Crystal	Symmetry	Case	Method	Remark	Highest phonon wavenumber at q = 0 (without LO–TO splitting) [1/cm]
H2 Hf1 Se1	R3m	-	LDA	without LO-TO splitting	1428
RuCoNi2Al6	P3m1	-	SevenNet-0 (machine-learned potential)	without LO-TO splitting	331
Ba1 O8 Pt4	R-3m	-	SevenNet-l3i5 (machine-learned potential)	without LO-TO splitting	539
Cd3 Pb3 S2 Se4	P-3m1	-	PBEsol	without LO-TO splitting	237
Mo3Ag	Pm-3n	-	PET-OMAD-S (machine-learned potential)	without LO-TO splitting	230
Al1 Ru1 Ta1	Amm2	-	PET-MAD-S 1.6 (machine-learned potential)	without LO-TO splitting	513
Mg4Ta2Pd3Ir3	P4/mmm	-	PBEsol	without LO-TO splitting	339
lanthanum copper oxysulfide	P4/nmm	on the lattice of LaCuOSe	PBEsol	without LO-TO splitting	440
Al4 Co2 Ni3	Pmmm	-	EAM (force field)	doubtful: it relaxed to a cell whose proportions differ from the given one's by over 8%; without LO-TO splitting	346
CrIr4Rh2Pd	P-4m2	-	PET-OMat-S (machine-learned potential)	without LO-TO splitting	230
C8H8Br4	P21/c	-	rVV10	without LO-TO splitting	3035
Al1 Ga4 Ir1	I4/mcm	-	PBEsol	without LO-TO splitting	449
Co3 Mo1 Si4	R3	-	MACE-MPA-0 (machine-learned potential)	without LO-TO splitting	407
Ca5 S4 Se1	C2/m	-	PET-OMat-S (machine-learned potential)	without LO-TO splitting	265
Bi2 C1 F2	P-3m1	-	SevenNet-0 (machine-learned potential)	without LO-TO splitting	422
Mo4 Nb1 Ru1	Cmmm	-	HISS	without LO-TO splitting	279